## hexagonal HfBe2 (space group #191), geometry optimized at the r²SCAN level
PBEsol + Boltzmann transport with a constant mean free path results
remark: the same calculation in r2SCAN missed its lab check; the lattice has imaginary phonons at 295 K in one or more functionals
Hall carrier density at 295 K from the absolute value of the average Hall coefficient: 4.50 ×10²² cm⁻³
Hall mobility at 295 K divided by the mean free path in nm: 1.51 cm²/Vs

## trigonal divanadium nitride (V2N) (space group #162), interstitial ruthenium (Ru_i) diffusion
optB86b-vdW on r²SCAN geometries results
remark: not checked against measurements
activation energy for migration within the (001) plane: 1.89 eV
3D migration barrier: 2.67 eV
dissolution energy of Ru at the rate-limiting saddle point (reference: bulk ruthenium): 6.60 eV

## amorphous InGaZnO4, O atom (bonded to 1 Ga and 2 Zn; 2.72 Å from the defect) at interstitial H (charge -1; as H on metal; nearest metals Zn at 1.8 Å, Ga at 1.8 Å, In at 2.1 Å, In at 2.7 Å and Zn at 3.1 Å)
LAK on r²SCAN geometries results
remark: such values missed their lab check; a learned potential made the glass; usually not the lowest form at this charge; the sign means little, as η is near 1
¹⁷O NMR quadrupolar coupling parameter C_Q: 4.03 MHz

## Cl monomer on the bare TiN(111) surface with Ti termination
rev-vdW-DF2 results
remark: the same calculation in r2SCAN+rVV10 missed its lab check on barriers; the program warned about an electronic state
minimum activation energy for surface diffusion by hopping: 0.254 eV

## zinc-blende AlP (space group F-43m), B on Al's site, neutral
HSE06 hybrid DFT results
isotropic on-site force constant of B: 11.6 eV/Å²

## hawleyite (cadmium monosulfide), nitrogen interstitial (N_i)
HSE06 hybrid DFT results
remark: a lower state may be missing; this method missed its lab check
most positive thermodynamically stable charge state: 1 e
lowest stable charge state q: 0.00 e

## reaction hfac* + O* → CF3C(O)CC(CF3)O* + OH* on Rh(211), hfac: hexafluoroacetylacetonate
harmonic transition-state theory on optB88-vdW//rev-vdW-DF2 results
remark: the same calculation in rev-vdW-DF2 missed its lab check on barriers; the barrier may be too low, as DFT didn't follow the whole path
200 °C forward rate constant per site at unit coverages, log10(k/s⁻¹): 0.4
300 °C forward rate constant per site at unit coverages, log10(k/s⁻¹): 2.7
400 °C forward rate constant per site at unit coverages, log10(k/s⁻¹): 4.3
base-10 logarithm of the per-site reverse rate constant in s⁻¹ at 300 °C and unit coverages: 4.8

## freestanding (001)-oriented HfO2 thin film 6 cation layers thick, cut from the ferroelectric orthorhombic Pca2_1 phase, in-plane lattice biaxially strained by -3%, c is the polar axis, negative face decorated with H⁺ and positive face with OH⁻, each at 1 per 25 Å²
LDA on r²SCAN+rVV10 geometries results
remark: not checked against measurements; rough, as the bare film leaves this phase
energy of reaction of the pristine film with H2O, per charge pair formed on its faces (negative if exothermic): -1.695 eV

## anatase polymorph of TiO2 with 1 O-site vacancy and substitution of 2 Ti by Lu per 16 formula units, lowest-energy arrangement identified, zero stress, space group P1, ideal anatase setting with a ≤ b, monodomain, clamped (constant-strain) response at 0 K
DFT (PBEsol) results
remark: the same calculation in r2SCAN+rVV10 missed its lab check; functionals disagree on whether it's polar; the cell is polar, so this may be a frozen ferroelectric's response
Tr(ε_static)/3: 48.9
static dielectric constant along a: 69.1
ε_b(0): 53.1
static relative permittivity along the c axis: 24.6

## freestanding (001)-oriented Hf0.5Zr0.5O2 thin film 6 cation layers thick, cut from the ferroelectric orthorhombic Pca2_1 phase, polar axis c, Hf and Zr in alternate planes, at -1.5% biaxial strain, bare, faces named by its polarization as cut
PBEsol on r²SCAN+rVV10 geometries results
remark: not checked against measurements
energy of the equally strained parent crystal relative to the unstrained bulk monoclinic (P21/c) phase: 74.9 meV per cation

## a free-standing (01-12) film of 3 cation layers cut from α (corundum, R-3c) Al2O3, indexed on a 4.8 × 4.8 × 13.0 Å cell, bare
r²SCAN+rVV10 results
remark: not checked against measurements
magnitude of the in-plane cation–anion polar displacement at the film center: 0.028 Å
magnitude of the relative cation–anion displacement along the surface normal in the middle of the slab: 0.025 Å

## diamond-cubic germanium (space group #227), interstitial tin (Sn_i) diffusion, path: the lowest for long-range travel, charge +2
r2SCAN meta-GGA results
remark: a rival form or path lies close; this method missed its lab check
activation volume for migration (positive when the barrier increases with pressure): 0.2 Å^3
slope of migration energy vs. tensile biaxial strain in the (001) plane: -1 meV/%
lower limit over orientations of the slope of hopping barrier versus tensile strain, uniaxial loading along [110]: -23 meV/%
highest change in migration barrier per unit tensile strain over all orientations, uniaxial stress along [110]: 22 meV/%